Simulation summary

Within r2SCAN, contact part, Fe3O3(OH)2 (No. 11) (element: Fe) is found to have a contact hyperfine field at Fe of 27.5 T.